Calculated properties

Tl₄AgScH₈ [Cmmm, orthorhombic] by GGA-PBE -> formation energy 0.3 eV/atom
NaScSn₂O₆ [C2/m, monoclinic] by GGA-PBE -> formation energy -2.0 eV/atom